Calculated properties

Within r2SCAN+rVV10, the reaction Cl* + MoO2Cl2 → MoO2Cl3* (bound by one of its O in the place of that Cl) on chlorinated monoclinic HfO2(-111), with 2.3 terminal Cl and 6.9 bridging Cl per nm² (1.31 nm² cell) (remark: includes the strain of a crowded layer) is found to have a Bader charge of the reacting Hf atom at the transition state of 2.69 e, a Bader charge of the reacting Cl atom at the transition state of -0.67 e, a Bader charge of the reacting Mo atom at the transition state of 2.48 e and a Bader charge of the reacting O atom at the transition state of -0.87 e. Within r2SCAN+rVV10, the reaction HfCl4 → HfCl3* + Cl* at a full inhibitor layer of 1,2-ethanedithiol (bound by ethanedithiol → C2H5S2* + ½ H2; 3.4 per nm²), less one molecule per cell, on bare W(110) (1.48 nm² cell) (remark: an unconfirmed saddle) is found to have a Bader charge of the reacting Hf atom at the transition state of 2.06 e and a Bader charge of the reacting Cl atom at the transition state of -0.65 e.